{"formula": "amorphous InGaZnO4 of low density (5.24 g/cm³)", "case": "In atom (bonded to 5 O; 2.82 Å from the defect) at interstitial H (charge -1; as H on metal; nearest metals Zn at 1.8 Å, In at 1.9 Å, Zn at 2.7 Å, Ga at 2.7 Å and In at 2.8 Å)", "xc": "r²SCAN", "remark": "not checked against measurements; a learned potential made the glass; usually not the lowest form at this charge; includes a lasting rearrangement of the glass; without the cell's charged background, about 0.2 eV higher per unit of positive charge; with the core hole its sign may differ", "initial-state ΔBE(In 1s) vs. the In mean in the defect-free film [eV]": 0.37, "initial-state contribution to the In 1s binding energy shift, referenced to the same atom with no defect present [eV]": -0.15}
{"formula": "amorphous InGaZnO_x (In/Ga/Zn molar ratio 3/1/1)", "case": "In atom (bonded to 6 O; 3.23 Å from the defect) at interstitial H (charge -1; as H on metal; nearest metals In at 1.9 Å, In at 2.0 Å, In at 2.7 Å, Zn at 2.9 Å and In at 3.2 Å)", "xc": "r²SCAN", "remark": "not checked against measurements; a learned potential made the glass; usually not the lowest form at this charge; includes a lasting rearrangement of the glass; without the cell's charged background, about 0.2 eV higher per unit of positive charge; with the core hole its sign may differ", "initial-state ΔBE(In 1s) vs. the In mean in the defect-free film [eV]": 0.15, "initial-state contribution to the In 1s binding energy shift, referenced to the same atom with no defect present [eV]": 0.12}